Calculated properties

| compound | space group | system | method | remark | result |
|---|---|---|---|---|---|
| gas-phase abstraction Sc(Me-amd)Cp2 + H → Sc(CH3NC(CH3)NCH2)Cp2 + H2 | - | Me-amd: N,N'-dimethylacetamidinate | PW6B95-D3(BJ)//ωB97X-D3(BJ) | the same calculation in ωB97M-V missed its lab check on transition metals' reaction enthalpies | enthalpy of reaction at 298 K -84.2 kJ mol⁻¹ |
| ZrSiO4 | I41/amd | Re on Zr's site | HSE06 | spin-orbit coupling matters here, and is left out; less sure for a partly filled d or f shell; the host's gap may be too narrow | (0/-1) acceptor level above the valence band 4.89 eV; (0/-1) acceptor level below the conduction band 1.57 eV; (-1/-2) double acceptor level above the valence band 5.82 eV; (-1/-2) double acceptor level below the conduction band 0.64 eV |
| scission of surface-bound Ru(CO)5 into surface-bound Ru(CO)4 and CO on Ru(0001) predosed with H to 7.5 atoms/nm² | - | surface cell area 1.59 nm² | RPBE//rev-vdW-DF2 | a ligand is bound by another atom than usual; it may split as it lands | forward activation barrier from the adsorbed reactant 0.11 eV |
| P | Cmce | black-phosphorus-type structure, axes a < c < b, in shear on (010) along [101], other stresses relaxed | r2SCAN+rVV10 | - | length of the most stretched P–P bond at 0% shear strain 2.249 Å; length of the most stretched P–P bond at 1.4% shear strain 2.249 Å; length of the most stretched P–P bond at 3.5% shear strain 2.249 Å; length of the most stretched P–P bond at 7% shear strain 2.249 Å; length of the most stretched P–P bond at 10.5% shear strain 2.249 Å; length of the most stretched P–P bond at 12.2% shear strain 2.250 Å |
| gallium zinc oxide (amorphous, 1 Ga per 1 Zn) | - | defect-free quenched configuration #8 | HSE06 ΔSCF on r2SCAN geometries | such values missed their lab check; a learned potential made the glass | avg. O 1s − Ga 2p BE separation shift (sample minus β-Ga2O3 crystal) -0.24 eV; change in mean BE(O 1s) − mean BE(Zn 2p) vs. crystalline ZnO -0.17 eV |
| rutile TiO2 | No. 136 | molybdenum at the titanium position, spin state with total moment 2 μB for defect charge 0 and 3 μB for defect charge -1, metastable form of the defect at charge 0 | HISS | the carrier changes its orbital on the way; depends on the cell's size; the host also self-traps holes; such barriers missed their lab check, and real ones can be far lower | Marcus barrier for hole capture in charge state -1 1.60 eV |
| slab model of the tetragonal ZrO2 (101) surface (P42/nmc, free-standing, 6 cation layers) | - | indexed on a 3.6 × 3.6 × 5.2 Å cell, with 2 H2O taken up on each face, doped with 1 Sr for Zr and 1 O vacancy per 45 Å² cell, dopants in the second cation layer | r2SCAN+rVV10 | not checked against measurements; includes a lasting rearrangement of the host | E_sol vs. SrO (rock salt, consumed) and ZrO2 (monoclinic, released) -0.151 eV per Sr |
| reactant complex (RC) of the protolysis AlF2I(g) + HI(g) → AlFI2(g) + HF(g) | - | singlet spin state | r2SCAN-D4//ωB97X-D3(BJ) | not checked against measurements | enthalpy at 298 K with respect to the infinitely separated reactants -38.0 kJ mol⁻¹ |